Calculated properties

When Th$_2$CeO$_6$ (space group No. 71) is calculated with r²SCAN, the formation energy from the elements is -4.03 eV atom⁻¹. We ran r²SCAN on CsAlS$_2$ (space group No. 15) and found that its formation energy from the elements is -1.57 eV atom⁻¹. We ran GGA-PBE on Fe$_3$CoB$_4$ (space group No. 6) and found that its formation energy from the elements is -0.37 eV atom⁻¹. When an isolated sheet of CdGeI$_6$ (space group No. 149) (1-layer-thick film) is calculated with r2SCAN+D3(BJ) (remark: doubtful: it includes the strain energy of another functional's geometry), the formation energy from the elements is -0.53 eV atom⁻¹. We ran GGA-PBEsol on BaSrMn$_2$O$_6$ (space group No. 187) (remark: not the ground state) and found that its formation energy from the elements is -2.33 eV atom⁻¹. When KLiTa2O6 (space group R3) is calculated with GGA-PBEsol, the formation energy from the elements is -2.72 eV atom⁻¹. We ran GGA-PBE on K2AgAuO4 (space group P-1) and found that its formation energy from the elements is -0.75 eV atom⁻¹. We ran vdW-DF-cx on HfZr2Ti3H6 (space group Pm) and found that its formation energy from the elements is -0.45 eV atom⁻¹. When Si$_4$GeC$_2$Sn (space group No. 6) is calculated with GGA-PBEsol, the formation energy from the elements is 0.35 eV atom⁻¹. We ran optB88-vdW on wurtzite CdTe (space group P63mc) and found that its formation energy from the elements is -0.42 eV atom⁻¹. Experimentally, CdTe (zincblende, F-43m) has a formation enthalpy of -22.1 kcal/mol. When Cd10Hg2SeSTe10 (space group P1, no. 1) is calculated with SevenNet-0 (machine-learned potential), the formation energy from the elements is -0.45 eV atom⁻¹. When an isolated sheet of Sn$_2$GeTe$_6$ is calculated with LDA, the formation energy from the elements is 0.05 eV atom⁻¹. When Ti3TaNbRu5 (space group Pm) is calculated with MACE-MPA-0 (machine-learned potential), the formation energy from the elements is -0.57 eV atom⁻¹. When MgO is calculated with GGA-PBEsol, the formation energy from the elements is -2.82 eV atom⁻¹. Experiment gives it a formation enthalpy of -3.1181 eV/atom (periclase, 298 K, coarse crystals). We ran GGA-PBE on PtAuGe$_8$ (space group No. 21) (remark: doubtful: it includes the strain energy of another functional's geometry) and found that its formation energy from the elements is 0.02 eV atom⁻¹. We ran PET-OMat-S (machine-learned potential) on HfTi$_2$N$_3$ (space group No. 15) and found that its formation energy from the elements is -1.78 eV atom⁻¹. When Hf$_2$SiGe$_3$N$_8$ (space group No. 8) is calculated with SevenNet-l3i5 (machine-learned potential), the formation energy from the elements is -0.57 eV atom⁻¹. We ran MACE-MPA-0 (machine-learned potential) on ZrTiCu2 (space group P4/mmm) and found that its formation energy from the elements is -0.09 eV atom⁻¹. We ran PET-OMAD-S (machine-learned potential) on TaAsP (space group C2/m) and found that its formation energy from the elements is -0.64 eV atom⁻¹. We ran LDA on Ta$_2$CN (space group No. 156) (remark: doubtful: it includes the strain energy of another functional's geometry) and found that its formation energy from the elements is -0.62 eV atom⁻¹. When RuNiGe2 (space group P21) is calculated with GGA-PBEsol, the formation energy from the elements is -0.34 eV atom⁻¹. We ran MACE-MPA-0 (machine-learned potential) on Ge3Sn3N8 (space group Pm) and found that its formation energy from the elements is 0.09 eV atom⁻¹. We ran MACE-MPA-0 (machine-learned potential) on MgCd$_2$ZnTe$_4$ (space group No. 82) and found that its formation energy from the elements is -0.59 eV atom⁻¹. We ran GGA-PBE on MoTaGe2Si2 (space group C2/m, monoclinic) (remark: doubtful: it includes the strain energy of another functional's geometry) and found that its formation energy from the elements is -0.24 eV atom⁻¹.